Compound & System & Functional & Remark & Result \\
\hline
non-defect O atom near the interface of a-InGaZn$_4$O$_7$ with an a-HfO$_2$ overlayer & 2.7 Å into the amorphous InGaZn4O7 from interface 1, total charge +1, reaction: O-H → H on another O, sought towards the channel's middle & r2SCAN & one path at one site in one model; not checked against measurements & ΔE‡ (forward) 0.37 eV; reverse energy barrier 0.33 eV; ΔE = E$_{final}$ − E$_{initial}$ 0.05 eV \\
SiO2 on Si(001) & Si dangling bond (backed by three Si, a model of the Pb1 centre) near the interface, 0.6 Å into the Si from interface 2, total charge 0, reaction: Si-H + H2O → Si-OH + H2 & r2SCAN & one path at one site in one model; not checked against measurements & ΔE‡ (forward) 1.51 eV \\
Ge dangling bond back-bonded to three Ge atoms near the GeO$_2$/Ge(001) interface (model 2) & 0.2 Å into the Ge from interface 2, total charge 0, reaction: Ge• + H2 → Ge-H + H & RPBE & one path at one site in one model; the released atom ends up bonded, not free; not checked against measurements & ΔE‡ (forward) 1.65 eV; reverse energy barrier 1.18 eV; ΔE = E$_{final}$ − E$_{initial}$ 0.47 eV \\
C DB with three Si nearest neighbours near the interface of SiO$_2$/4H-SiC, polar faces & 0.8 Å into the 4H-SiC from interface 2, the C face, (000-1), of 4H-SiC against SiO2, total charge 0, reaction: C• + HF → C-F + H & r2SCAN+rVV10 & one path at one site in one model; not checked against measurements & ΔE‡ (forward) 2.48 eV; reverse energy barrier 0.92 eV; ΔE = E$_{final}$ − E$_{initial}$ 1.56 eV \\